At the RPBE//rev-vdW-DF2 level, the reaction Ir(EtCp)(cod)* + O* → Ir(cod)* + cyclo[C(CH2CH3)(O)CHCHCHCH]* on Ir(111) (cod: 1,5-cyclooctadiene) (remark: this method puts whole depositions too far uphill) shows a reaction energy for separately adsorbed reactants and products of -1.53 eV. At the r²SCAN level, interstitial O near the interface of SiO2 on Si3N4 (1.9 Å into the amorphous SiO2 from interface 1, bonded to 2 Si at charge +2, bonded to 2 Si at charge -2, Fermi level at the VBM of amorphous Si3N4, against O2 molecules) (remark: one site in one model; includes a wider rearrangement of the stack; the defect moves or rebonds away from this site; not checked against measurements) shows a defect formation energy E$_f$ for q = 0 of -0.90 eV. At the harmonic transition-state theory on RPBE//rev-vdW-DF2 level, the reaction CH$_2$NH* → CH$_2$* + NH* on Si-terminated IrSi(011) (axes b < a < c) shows a log10 of the rate constant of the forward reaction in s⁻¹ at 200 °C of -3.2, a log10 of the rate constant of the forward reaction in s⁻¹ at 300 °C of -0.2, a log10 of the rate constant of the forward reaction in s⁻¹ at 400 °C of 1.9, a log10 of the backward rate constant in site⁻¹ s⁻¹ at 300 °C and unit coverages of 4.1 and a reactive sticking coefficient at 300 °C (log10) of -10.5. According to B2GP-PLYP-D3(BJ)//ωB97X-D3(BJ), dissociative electron attachment to gas-phase SiH$_2$BrI yielding I⁻ and SiH$_2$Br (remark: not checked against measurements) has a thermodynamic threshold energy at 0 K of 0.19 eV.